r²SCAN + spin-orbit coupling run on CaLiMgN3Si (space group C2/m), conduction electrons finished: thermoelectric power (TEP) at 600 K with doping of 1e+18 per cubic centimetre = -660 μV/K, thermoelectric power (TEP) at 600 K with doping of 1e+19 per cubic centimetre = -462 μV/K, thermoelectric power (TEP) at 600 K with doping of 1e+20 per cubic centimetre = -267 μV/K, thermoelectric power (TEP) at 600 K with doping of 1e+21 per cubic centimetre = -102 μV/K
HSE06 + spin-orbit coupling run on B2Hf3Ir5 (space group P4/mbm), conduction electrons finished: thermoelectric power (TEP) at 600 K with doping of 1e+18 per cubic centimetre = 0 μV/K, thermoelectric power (TEP) at 600 K with doping of 1e+19 per cubic centimetre = 0 μV/K, thermoelectric power (TEP) at 600 K with doping of 1e+20 per cubic centimetre = 0 μV/K, thermoelectric power (TEP) at 600 K with doping of 1e+21 per cubic centimetre = 1 μV/K
r²SCAN + spin-orbit coupling run on AgErSi (space group P-62m), hole-type charge carriers (remark: The undoped crystal's own electrons and holes change the coefficient by 10 μV/K or more up to 10²¹ per cm³ at 300 K, up to 10²¹ at 600 K and up to 10²¹ at 900 K, and the second set's often at heavier doping and lower temperature too. Those values, of which some even have their sign reversed, hang on the overlap, and on giving electrons and holes the same relaxation time. r2SCAN can close a real gap. In the DFT code and without spin-orbit coupling, HSE06 gives these bands no gap) finished: thermoelectric power (TEP) at 600 K with doping of 1e+18 per cubic centimetre = -15 μV/K, thermoelectric power (TEP) at 600 K with doping of 1e+19 per cubic centimetre = -14 μV/K, thermoelectric power (TEP) at 600 K with doping of 1e+20 per cubic centimetre = -10 μV/K, thermoelectric power (TEP) at 600 K with doping of 1e+21 per cubic centimetre = 44 μV/K
r²SCAN + spin-orbit coupling run on AlBiO6Te (space group P-31c), conduction electrons finished: thermoelectric power (TEP) at 600 K with doping of 1e+18 per cubic centimetre = -516 μV/K, thermoelectric power (TEP) at 600 K with doping of 1e+19 per cubic centimetre = -322 μV/K, thermoelectric power (TEP) at 600 K with doping of 1e+20 per cubic centimetre = -162 μV/K, thermoelectric power (TEP) at 600 K with doping of 1e+21 per cubic centimetre = -82 μV/K
r²SCAN + spin-orbit coupling run on ZnInGaTeS3 (space group P1), electrons finished: thermoelectric power (TEP) at 600 K with doping of 1e+18 per cubic centimetre = -399 μV/K, thermoelectric power (TEP) at 600 K with doping of 1e+19 per cubic centimetre = -212 μV/K, thermoelectric power (TEP) at 600 K with doping of 1e+20 per cubic centimetre = -92 μV/K
r²SCAN + spin-orbit coupling run on B4DyMo (space group Pbam), conduction electrons (remark: The undoped crystal's own electrons and holes change the coefficient by 10 μV/K or more up to 10¹⁸ per cm³ at 300 K, up to 10²⁰ at 600 K and up to 10²⁰ at 900 K, and the second set's often at heavier doping and lower temperature too. Those values hang on the gap, and on giving electrons and holes the same relaxation time. r2SCAN usually makes a gap too narrow. In the DFT code and without spin-orbit coupling, HSE06 gives these bands a gap of 0.49 eV) finished: thermoelectric power (TEP) at 600 K with doping of 1e+18 per cubic centimetre = -9 μV/K, thermoelectric power (TEP) at 600 K with doping of 1e+19 per cubic centimetre = -161 μV/K, thermoelectric power (TEP) at 600 K with doping of 1e+20 per cubic centimetre = -290 μV/K, thermoelectric power (TEP) at 600 K with doping of 1e+21 per cubic centimetre = -128 μV/K
r²SCAN + spin-orbit coupling run on Ag2FO3P (space group C2/c), conduction electrons finished: thermoelectric power (TEP) at 600 K with doping of 1e+18 per cubic centimetre = -488 μV/K, thermoelectric power (TEP) at 600 K with doping of 1e+19 per cubic centimetre = -293 μV/K, thermoelectric power (TEP) at 600 K with doping of 1e+20 per cubic centimetre = -118 μV/K
r²SCAN + spin-orbit coupling run on ordered Ba0.5Sr1.5Sn (space group Pmc21), conduction electrons (remark: The undoped crystal's own electrons and holes change the coefficient by 10 μV/K or more up to 10¹⁸ per cm³ at 600 K and up to 10¹⁹ at 900 K, and the second set's often at heavier doping and lower temperature too. Those values hang on the gap, and on giving electrons and holes the same relaxation time. r2SCAN usually makes a gap too narrow. HSE06 gives these bands a gap of 0.55 eV) finished: thermoelectric power (TEP) at 600 K with doping of 1e+18 per cubic centimetre = -354 μV/K, thermoelectric power (TEP) at 600 K with doping of 1e+19 per cubic centimetre = -246 μV/K, thermoelectric power (TEP) at 600 K with doping of 1e+20 per cubic centimetre = -116 μV/K, thermoelectric power (TEP) at 600 K with doping of 1e+21 per cubic centimetre = -66 μV/K
r²SCAN + spin-orbit coupling run on Cu3PS4 (space group Pmn21), hole-type charge carriers (remark: The undoped crystal's own electrons and holes change the coefficient by 10 μV/K or more up to 10¹⁸ per cm³ at 900 K, and the second set's often at heavier doping and lower temperature too. Those values hang on the gap, and on giving electrons and holes the same relaxation time. r2SCAN usually makes a gap too narrow. HSE06 gives these bands a gap of 2.24 eV) finished: thermoelectric power (TEP) at 600 K with doping of 1e+18 per cubic centimetre = 689 μV/K, thermoelectric power (TEP) at 600 K with doping of 1e+19 per cubic centimetre = 492 μV/K, thermoelectric power (TEP) at 600 K with doping of 1e+20 per cubic centimetre = 299 μV/K, thermoelectric power (TEP) at 600 K with doping of 1e+21 per cubic centimetre = 137 μV/K
r²SCAN + spin-orbit coupling run on Ag2O5S2Sc2Sr3 (space group I4/mmm), hole-type charge carriers finished: thermoelectric power (TEP) at 600 K with doping of 1e+18 per cubic centimetre = 680 μV/K, thermoelectric power (TEP) at 600 K with doping of 1e+19 per cubic centimetre = 482 μV/K, thermoelectric power (TEP) at 600 K with doping of 1e+20 per cubic centimetre = 283 μV/K, thermoelectric power (TEP) at 600 K with doping of 1e+21 per cubic centimetre = 91 μV/K
HSE06 + spin-orbit coupling run on Ga5La3O14Zr (space group P321), conduction electrons finished: thermoelectric power (TEP) at 600 K with doping of 1e+18 per cubic centimetre = -478 μV/K, thermoelectric power (TEP) at 600 K with doping of 1e+19 per cubic centimetre = -283 μV/K, thermoelectric power (TEP) at 600 K with doping of 1e+20 per cubic centimetre = -115 μV/K
r²SCAN + spin-orbit coupling run on Ba2O6TiZr (space group Fm-3m), conduction electrons finished: thermoelectric power (TEP) at 600 K with doping of 1e+18 per cubic centimetre = -720 μV/K, thermoelectric power (TEP) at 600 K with doping of 1e+19 per cubic centimetre = -522 μV/K, thermoelectric power (TEP) at 600 K with doping of 1e+20 per cubic centimetre = -326 μV/K, thermoelectric power (TEP) at 600 K with doping of 1e+21 per cubic centimetre = -144 μV/K
HSE06 + spin-orbit coupling run on Li2O2 (space group Pnma), conduction electrons finished: thermoelectric power (TEP) at 600 K with doping of 1e+18 per cubic centimetre = -795 μV/K, thermoelectric power (TEP) at 600 K with doping of 1e+19 per cubic centimetre = -597 μV/K, thermoelectric power (TEP) at 600 K with doping of 1e+20 per cubic centimetre = -398 μV/K, thermoelectric power (TEP) at 600 K with doping of 1e+21 per cubic centimetre = -203 μV/K
r²SCAN + spin-orbit coupling run on ordered GeSe0.5S0.5 (space group P21/m), conduction electrons (remark: The undoped crystal's own electrons and holes change the coefficient by 10 μV/K or more up to 10¹⁸ per cm³ at 900 K, and the second set's often at heavier doping and lower temperature too. Those values hang on the gap, and on giving electrons and holes the same relaxation time. r2SCAN usually makes a gap too narrow. HSE06 gives these bands a gap of 1.52 eV) finished: thermoelectric power (TEP) at 600 K with doping of 1e+18 per cubic centimetre = -666 μV/K, thermoelectric power (TEP) at 600 K with doping of 1e+19 per cubic centimetre = -468 μV/K, thermoelectric power (TEP) at 600 K with doping of 1e+20 per cubic centimetre = -273 μV/K, thermoelectric power (TEP) at 600 K with doping of 1e+21 per cubic centimetre = -97 μV/K
HSE06 + spin-orbit coupling run on ZrP2O7 (space group Pnnm), holes finished: thermoelectric power (TEP) at 600 K with doping of 1e+18 per cubic centimetre = 743 μV/K, thermoelectric power (TEP) at 600 K with doping of 1e+19 per cubic centimetre = 545 μV/K, thermoelectric power (TEP) at 600 K with doping of 1e+20 per cubic centimetre = 348 μV/K, thermoelectric power (TEP) at 600 K with doping of 1e+21 per cubic centimetre = 163 μV/K
r²SCAN + spin-orbit coupling run on CaNb2O11P2 (space group C2/c), conduction electrons finished: thermoelectric power (TEP) at 600 K with doping of 1e+18 per cubic centimetre = -744 μV/K, thermoelectric power (TEP) at 600 K with doping of 1e+19 per cubic centimetre = -545 μV/K, thermoelectric power (TEP) at 600 K with doping of 1e+20 per cubic centimetre = -347 μV/K, thermoelectric power (TEP) at 600 K with doping of 1e+21 per cubic centimetre = -153 μV/K
HSE06 + spin-orbit coupling run on MgMo2O7 (space group P21), conduction electrons (remark: The electrons are so heavy that they may hop rather than move in bands, which the calculation assumes) finished: thermoelectric power (TEP) at 600 K with doping of 1e+18 per cubic centimetre = -778 μV/K, thermoelectric power (TEP) at 600 K with doping of 1e+19 per cubic centimetre = -579 μV/K, thermoelectric power (TEP) at 600 K with doping of 1e+20 per cubic centimetre = -381 μV/K, thermoelectric power (TEP) at 600 K with doping of 1e+21 per cubic centimetre = -185 μV/K
HSE06 + spin-orbit coupling run on tetragonal BH4Na (space group P42/nmc), hole-type charge carriers finished: thermoelectric power (TEP) at 600 K with doping of 1e+18 per cubic centimetre = 779 μV/K, thermoelectric power (TEP) at 600 K with doping of 1e+19 per cubic centimetre = 581 μV/K, thermoelectric power (TEP) at 600 K with doping of 1e+20 per cubic centimetre = 384 μV/K, thermoelectric power (TEP) at 600 K with doping of 1e+21 per cubic centimetre = 203 μV/K
HSE06 + spin-orbit coupling run on thortveitite-type Cd2O7V2, hole-type charge carriers finished: thermoelectric power (TEP) at 600 K with doping of 1e+18 per cubic centimetre = 744 μV/K, thermoelectric power (TEP) at 600 K with doping of 1e+19 per cubic centimetre = 546 μV/K, thermoelectric power (TEP) at 600 K with doping of 1e+20 per cubic centimetre = 350 μV/K, thermoelectric power (TEP) at 600 K with doping of 1e+21 per cubic centimetre = 172 μV/K
r²SCAN + spin-orbit coupling run on AsCuGa2S2 (space group I-4m2), conduction electrons (remark: The undoped crystal's own electrons and holes change the coefficient by 10 μV/K or more up to 10¹⁸ per cm³ at 600 K and up to 10¹⁹ at 900 K, and the second set's often at heavier doping and lower temperature too. Those values hang on the gap, and on giving electrons and holes the same relaxation time. r2SCAN usually makes a gap too narrow. HSE06 gives these bands a gap of 1.14 eV) finished: thermoelectric power (TEP) at 600 K with doping of 1e+18 per cubic centimetre = -275 μV/K, thermoelectric power (TEP) at 600 K with doping of 1e+19 per cubic centimetre = -154 μV/K, thermoelectric power (TEP) at 600 K with doping of 1e+20 per cubic centimetre = -63 μV/K
r²SCAN + spin-orbit coupling run on AuCaScSe3 (space group P21/m), hole-type charge carriers (remark: The undoped crystal's own electrons and holes change the coefficient by 10 μV/K or more up to 10¹⁹ per cm³ at 300 K, up to 10²⁰ at 600 K and up to 10²⁰ at 900 K, and the second set's often at heavier doping and lower temperature too. Those values hang on the gap, and on giving electrons and holes the same relaxation time. r2SCAN usually makes a gap too narrow. HSE06 gives these bands a gap of 0.18 eV) finished: thermoelectric power (TEP) at 600 K with doping of 1e+18 per cubic centimetre = 17 μV/K, thermoelectric power (TEP) at 600 K with doping of 1e+19 per cubic centimetre = 29 μV/K, thermoelectric power (TEP) at 600 K with doping of 1e+20 per cubic centimetre = 91 μV/K, thermoelectric power (TEP) at 600 K with doping of 1e+21 per cubic centimetre = 10 μV/K
r²SCAN + spin-orbit coupling run on BaBPO5 (space group P3121), holes finished: thermoelectric power (TEP) at 600 K with doping of 1e+18 per cubic centimetre = 700 μV/K, thermoelectric power (TEP) at 600 K with doping of 1e+19 per cubic centimetre = 501 μV/K, thermoelectric power (TEP) at 600 K with doping of 1e+20 per cubic centimetre = 304 μV/K, thermoelectric power (TEP) at 600 K with doping of 1e+21 per cubic centimetre = 110 μV/K
HSE06 + spin-orbit coupling run on BaCuScSe2Te (space group Cmcm), conduction electrons finished: thermoelectric power (TEP) at 600 K with doping of 1e+18 per cubic centimetre = -543 μV/K, thermoelectric power (TEP) at 600 K with doping of 1e+19 per cubic centimetre = -346 μV/K, thermoelectric power (TEP) at 600 K with doping of 1e+20 per cubic centimetre = -163 μV/K, thermoelectric power (TEP) at 600 K with doping of 1e+21 per cubic centimetre = -52 μV/K
HSE06 + spin-orbit coupling run on AgTaTeO6 (space group P-31c), holes finished: thermoelectric power (TEP) at 600 K with doping of 1e+18 per cubic centimetre = 770 μV/K, thermoelectric power (TEP) at 600 K with doping of 1e+19 per cubic centimetre = 572 μV/K, thermoelectric power (TEP) at 600 K with doping of 1e+20 per cubic centimetre = 374 μV/K, thermoelectric power (TEP) at 600 K with doping of 1e+21 per cubic centimetre = 185 μV/K
r²SCAN + spin-orbit coupling run on PbB2O3F2 (space group P31m), holes finished: thermoelectric power (TEP) at 600 K with doping of 1e+18 per cubic centimetre = 818 μV/K, thermoelectric power (TEP) at 600 K with doping of 1e+19 per cubic centimetre = 620 μV/K, thermoelectric power (TEP) at 600 K with doping of 1e+20 per cubic centimetre = 422 μV/K, thermoelectric power (TEP) at 600 K with doping of 1e+21 per cubic centimetre = 226 μV/K
HSE06 + spin-orbit coupling run on IrLaO3 (space group Pnma), conduction electrons finished: thermoelectric power (TEP) at 600 K with doping of 1e+18 per cubic centimetre = -738 μV/K, thermoelectric power (TEP) at 600 K with doping of 1e+19 per cubic centimetre = -540 μV/K, thermoelectric power (TEP) at 600 K with doping of 1e+20 per cubic centimetre = -345 μV/K, thermoelectric power (TEP) at 600 K with doping of 1e+21 per cubic centimetre = -173 μV/K
r²SCAN + spin-orbit coupling run on BrClSn (space group Pnma), hole-type charge carriers finished: thermoelectric power (TEP) at 600 K with doping of 1e+18 per cubic centimetre = 747 μV/K, thermoelectric power (TEP) at 600 K with doping of 1e+19 per cubic centimetre = 549 μV/K, thermoelectric power (TEP) at 600 K with doping of 1e+20 per cubic centimetre = 351 μV/K, thermoelectric power (TEP) at 600 K with doping of 1e+21 per cubic centimetre = 160 μV/K
r²SCAN + spin-orbit coupling run on FGaMoO4 (space group P4/nmm), hole-type charge carriers finished: thermoelectric power (TEP) at 600 K with doping of 1e+18 per cubic centimetre = 714 μV/K, thermoelectric power (TEP) at 600 K with doping of 1e+19 per cubic centimetre = 516 μV/K, thermoelectric power (TEP) at 600 K with doping of 1e+20 per cubic centimetre = 321 μV/K, thermoelectric power (TEP) at 600 K with doping of 1e+21 per cubic centimetre = 153 μV/K
HSE06 + spin-orbit coupling run on CdPo (space group F-43m), conduction electrons finished: thermoelectric power (TEP) at 600 K with doping of 1e+18 per cubic centimetre = -63 μV/K, thermoelectric power (TEP) at 600 K with doping of 1e+19 per cubic centimetre = -91 μV/K
HSE06 + spin-orbit coupling run on O4PSb (space group P21/m), hole-type charge carriers finished: thermoelectric power (TEP) at 600 K with doping of 1e+18 per cubic centimetre = 659 μV/K, thermoelectric power (TEP) at 600 K with doping of 1e+19 per cubic centimetre = 461 μV/K, thermoelectric power (TEP) at 600 K with doping of 1e+20 per cubic centimetre = 268 μV/K, thermoelectric power (TEP) at 600 K with doping of 1e+21 per cubic centimetre = 115 μV/K
r²SCAN + spin-orbit coupling run on Bi2OSe2 (space group P4/nmm), conduction electrons (remark: The undoped crystal's own electrons and holes change the coefficient by 10 μV/K or more up to 10¹⁹ per cm³ at 600 K and up to 10¹⁹ at 900 K, and the second set's often at heavier doping and lower temperature too. Those values hang on the gap, and on giving electrons and holes the same relaxation time. r2SCAN usually makes a gap too narrow. HSE06 gives these bands a gap of 0.48 eV) finished: thermoelectric power (TEP) at 600 K with doping of 1e+18 per cubic centimetre = -216 μV/K, thermoelectric power (TEP) at 600 K with doping of 1e+19 per cubic centimetre = -299 μV/K, thermoelectric power (TEP) at 600 K with doping of 1e+20 per cubic centimetre = -127 μV/K, thermoelectric power (TEP) at 600 K with doping of 1e+21 per cubic centimetre = -53 μV/K
r²SCAN + spin-orbit coupling run on Sr2CaAl2As4 (space group C2/m), holes (remark: The undoped crystal's own electrons and holes change the coefficient by 10 μV/K or more up to 10¹⁸ per cm³ at 600 K and up to 10¹⁹ at 900 K, and the second set's often at heavier doping and lower temperature too. Those values, of which some even have their sign reversed, hang on the gap, and on giving electrons and holes the same relaxation time. r2SCAN usually makes a gap too narrow. HSE06 gives these bands a gap of 0.78 eV) finished: thermoelectric power (TEP) at 600 K with doping of 1e+18 per cubic centimetre = 477 μV/K, thermoelectric power (TEP) at 600 K with doping of 1e+19 per cubic centimetre = 410 μV/K, thermoelectric power (TEP) at 600 K with doping of 1e+20 per cubic centimetre = 222 μV/K, thermoelectric power (TEP) at 600 K with doping of 1e+21 per cubic centimetre = 71 μV/K